Simulation summary

AgZn₂GaO₄ [P2/m, No. 10], pressure: 2 GPa; DFT-PBEsol; CBM effective mass: 0.42 mₑ
HfTi3O8 [I-42m]; GLLB-SC (remark: doubtful); CBM effective mass: 1.75 mₑ
SnGeS₃Se [P1, No. 1], biaxially strained by +1.5% in the (001) plane; DFT (LDA); CBM effective mass: 0.26 mₑ
ZrPtS₄ [C2/m, No. 12]; rVV10; CBM effective mass: 0.39 mₑ
CsTlCl3 [Fm-3m]; DFT (r2SCAN); CBM effective mass: 0.32 mₑ
Ge₄SSe₃ [Pmc2₁, No. 26], uniaxially strained by -3% along [100], zero transverse strain; DFT (LDA); CBM effective mass: 0.21 mₑ
Na₃HI₂ [P4/mmm, No. 123]; DFT (LDA) (remark: doubtful); CBM effective mass: 0.62 mₑ
delafossite CuInO2 [R-3m]; DFT-PBE; CBM effective mass: 0.50 mₑ